Simulation summary

Compound, Space group, Functional, Bulk modulus [GPa]
hexagonal titanium digermanide (TiGe₂), "P6₂22, hexagonal", GGA-PBEsol, 128